Computed values

Task: estimate the r2SCAN-L result for HgO (F-43m) (remark: doubtful: it includes the strain energy of another functional's geometry).
Answer: energy difference ΔE with respect to the Pnma phase 130.4 meV per atom

Task: estimate the SevenNet-l3i5+D3(BJ) (machine-learned potential) result for Hf$_{3}$S$_{8}$Zr (No. 166).
Answer: volume per atom 22.2 Å^3/atom

Task: estimate the PBEsol result for Mg5BeSSe5 (R3).
Answer: volume per atom 23.8 Å^3/atom

Task: estimate the PET-OMat-S (machine-learned potential) result for Hf$_{2}$Se$_{8}$SnZr (No. 12) (remark: doubtful: it includes the strain energy of another functional's geometry).
Answer: ΔE$_{f}$ -1.05 eV per atom